First-principles data

Task: estimate the r²SCAN result for Y6Ge2SbS3 [C2/m].
Answer: ρλ along the worst axis 48.3 ×10⁻¹⁶ Ω m²

Task: estimate the r²SCAN+rVV10 result for Rb2Pu2HfS6 [C2/m].
Answer: ΔE_f -1.92 eV/atom

Q: What does r²SCAN give for RhV4S8 [P-1]?
A: The largest sphere-integrated spin magnetisation is 1.41 μ_B.

Q: What does r²SCAN give for YTiP [Pnma]?
A: The Bader volume averaged over Y sites is 15.9 Å3, the Bader volume averaged over Ti sites is 15.3 Å3 and the Bader volume averaged over P sites is 25.9 Å3.

Task: estimate the HSE06 result for Cs5As2Br2 [Cmce].
Answer: theoretical bandgap 0.71 eV

Task: estimate the r²SCAN result for Ca4AlSn3 [Pmm2].
Answer: 3p orbital population per Al atom (occupied states) 2.9, E_F-referenced center of mass of the occupied Al 3p partial DOS -1.70 eV, 5s orbital population per Sn atom (occupied states) 1.6, E_F-referenced center of mass of the occupied Sn 5s partial DOS -7.48 eV, 5p orbital population per Sn atom (occupied states) 3.6 and E_F-referenced center of mass of the occupied Sn 5p partial DOS -2.23 eV

Task: estimate the r²SCAN+rVV10 result for C15H20BrNO3 [P21].
Answer: d_NN(C–H) 1.08 angstrom, d_NN(C–O) 1.24 angstrom, d_NN(C–N) 1.36 angstrom, shortest C–C distance 1.39 angstrom and d_NN(C–Br) 1.90 angstrom

Task: estimate the r²SCAN+rVV10 result for Pd2Br5Cl [Amm2].
Answer: d_NN(Pd–Cl) 2.43 angstrom and d_NN(Pd–Br) 2.53 angstrom

Q: What does r²SCAN+U+rVV10 give for TlCo2SnCl8 [R-3]?
A: The 6s orbital population per Tl atom (occupied states) is 2.0, the DOS-weighted average of E − E_VBM over occupied Tl 6s states is -4.30 eV, the 6p orbital population per Tl atom (occupied states) is 0.7, the 3d orbital population per Co atom (occupied states) is 7.2, the DOS-weighted average of E − E_VBM over occupied Co 3d states is -4.09 eV and the 5s orbital population per Sn atom (occupied states) is 1.5.

Q: What does r²SCAN give for Ca2Au15Sn2 [R-3m]?
A: The cell volume per atom is 20.2 Å³/atom.

Task: estimate the r²SCAN+U result for CaZrV2O7 [C2].
Answer: d_NN(V–O) 1.77 angstrom, d_NN(Zr–O) 2.07 angstrom and d_NN(Ca–O) 2.24 angstrom

Q: What does r²SCAN give for SrCa2Zn [Pnma]?
A: The DOS at the Fermi level is 0.82 per eV per atom.